DFT results

When the RhCl(CO)2* + H* → Rh(CO)2* + HCl* step on the (100) surface of Rh is calculated with rev-vdW-DF2 (remark: this method missed its lab check; close to its periodic image, so may depend on the cell's size; the path's real top is probably higher; only an estimate, as no saddle converged; a reactant or product has no intact minimum), the activation barrier with respect to the separately adsorbed reactants is 1.52 eV.